Calculations on GaBP2 in P-3m1 with r²SCAN yield an enthalpy of formation of 0.27 eV per atom.
With MACE-MPA-0 (machine-learned potential), we obtain for HfZr2SnO8 in P-4m2 an enthalpy of formation of -3.08 eV per atom.